Calculated properties

## TiPtNiAl3 in Amm2
SevenNet-l3i5 (machine-learned potential) results
remark: doubtful: it relaxed to a cell whose proportions differ from the given one's by over 8%
bulk modulus K: 145 GPa

## Ni2GeSi in Pmc21
PET-OMat-S (machine-learned potential) results
bulk modulus K: 148 GPa

## ordered CsK0.5Rb0.5S3 in Cm
SevenNet-l3i5 (machine-learned potential) results
bulk modulus K: 11 GPa

## Cu2InGaSe4 in I-42m
DFT-LDA results
bulk modulus K: 72 GPa

## Pt6CoIrSi8 in Cm
PET-OMat-S (machine-learned potential) results
bulk modulus K: 184 GPa

## ordered In0.5Ga0.5Sb in Cm
MACE-MPA-0 (machine-learned potential) results
bulk modulus K: 40 GPa

## Si2Ge5C in P-42m
DFT (PBE) results
bulk modulus K: 82 GPa

## V2MnCo in P4/mmm
DFT (PBEsol) results
bulk modulus K: 235 GPa